When Ag2Ga2Te3Se (C2, no. 5) is calculated with HSE06+D3, the ΔEf is -0.35 eV per atom.

As measured, MnCr2O4 (Fd-3m) has a saturation moment per atom of 0.171 μB (spinel). When manganochromite (MnCr2O4) is calculated with r2SCAN+U, the highest magnetic moment on any atom is 4.02 Bohr magnetons, the magnetisation μ0M is 0.15 T and the energy of the lowest non-ferromagnetic order relative to the ferromagnetic state is -25 meV per magnetic atom.

We ran PBEsol+DMFT at 600 K with a fixed double counting, paramagnetic on Mn5Ga (Cmmm) and found that its gap in the paramagnetic DMFT spectral function is 0.0 eV, its maximum root-mean-square z component of the instantaneous local moment in DMFT is 3.59 Bohr magnetons and its long-time local moment from DMFT is 3.40 Bohr magnetons.

We ran r2SCAN+rVV10 on CaLu2Te4 (P2/m) and found that its net magnetic moment μ is 0.00 μB per atom.

We ran DFT (r2SCAN) on the (3 3 1) face of L21 Cu2MnSn and found that its work function is 4.21 eV.

We ran DFT (r2SCAN) on YFe8Ga4 (I4/mmm) and found that its ΔEf is -0.15 eV per atom.

When Co8H (R-3m, no. 166) (double counting: fixed, bands: pbesol, kelvin: 600) is calculated with PBEsol+DMFT at 600 K with a fixed double counting, paramagnetic, the gap in the paramagnetic DMFT spectral function is 0.0 eV, the DFT+DMFT mass enhancement factor is 2.11, the DMFT Sommerfeld coefficient per mole of formula units is 111.4 mJ/(mol K²), the largest long-lived local moment of the paramagnet along a single axis from dynamical mean-field theory is 0.76 Bohr magnetons and the maximum root-mean-square z component of the instantaneous local moment in DMFT is 1.62 Bohr magnetons.

We ran r2SCAN+rVV10 on the (0 2 3) face of Sm4InSe2 (Cmcm, no. 63) and found that its work function is 2.96 eV.

When Zn3BeTe4 (P-43m, no. 215) is calculated with a photovoltaic cell's simulation (drift-diffusion, with HSE06's gap and AMSET on r2SCAN's bands), the monochromatic cell efficiency η at 638 nm is 0.00 %.

When the (310) surface of Bi2SiO5 (Cmc21) is calculated with DFT (r2SCAN), the IP is 6.10 eV.

We ran hybrid DFT (HSE06) on Lu2MnTiO6 (P2_1/c, no. 14) and found that its net magnetic moment μ is 0.00 μB per atom.

Experimentally, NaAl(SO4)2 (C2/m) has a density of 2.85 g/cm³ (monoclinic). When NaAl(SO4)2 (C2/m, no. 12) is calculated with r2SCAN+rVV10, the mass density is 2.97 g/cm^3, the energy relative to the most stable decomposition products is -8 meV atom⁻¹ and the cohesive energy (E_coh) is 4.88 eV per atom.